DFT results

compound  system  functional  remark  stable charge with the Fermi level at the VBM of amorphous HfO2 [e]  stable charge with the Fermi level at the CBM of amorphous HfO2 [e]
O vacancy with added NH near the interface of amorphous HfO2 on amorphous SiO2  within non-crystalline HfO2, 0.3 Å from interface no. 1  TASK  one site in one model; shallow levels aren't counted; includes a wider rearrangement of the stack  2  -2